With PBE0-D3(BJ) on r2SCAN+rVV10 geometries, we obtain for one HCl molecule in phosphosilicate glass (PSG) with P:Si = 1:8 (Si32P4O74 model) (lowest-energy interstitial site of one cell, centre 2.96 Å from the nearest pristine host atom, shortest contact with the host H···O 1.76 Å) (remark: not checked against measurements; the glass is a bond-switching model; for the intact gas, which may also react with the glass) an incorporation energy E_inc (free-gas reference, negative means bound) of -0.47 eV.
With ωB97X-D3(BJ), we obtain for the activated complex of the gas-phase reaction in which SiH2Cl2 silylates Rh(CH2CHCH2)3 to yield Rh(CH2CHCH2)2(SiHCl2) and CH3CHCH2 (S = 0 pathway) a H···C separation in the nascent bond of 1.69 Å and a MBO of the forming H–C bond of 0.24.
With r2SCAN ΔSCF on r2SCAN+rVV10 geometries, we obtain for a C atom (bonded to O and S) of gaseous carbonyl sulfide (COS) (isolated, in vacuum) an EB(C 1s) (E_vac = 0, calibrated to one experimental line) of 295.40 eV, a ΔBE(C 1s) vs. gas-phase CH4 (reference C bonded to 4 H) of 4.56 eV, a C 1s CLS in the initial-state approximation, relative to C bonded to 4 H in an isolated CH4 molecule of 4.91 eV and a final-state term of ΔBE(C 1s) vs. gas-phase CH4 (reference C bonded to 4 H) of -0.35 eV.
Calculations on a slab model of the antipolar orthorhombic Pbca ZrO2 (001) surface (free-standing, 5 cation layers) (indices based on a 10.1 × 5.3 × 5.1 Å unit cell, bare surfaces) with r2SCAN+rVV10 (remark: not checked against measurements) yield a mean cation–O bond length for 2-coordinate O at the surface of 2.00 Å, an average Bader charge on surface O atoms bonded to 2 cations of -1.26 e, a mean cation–O bond length for 3-coordinate O at the surface of 2.13 Å, an average Bader charge on surface O atoms bonded to 3 cations of -1.33 e, a mean cation–O bond length for 4-coordinate O at the surface of 2.25 Å and an average Bader charge on surface O atoms bonded to 4 cations of -1.36 e.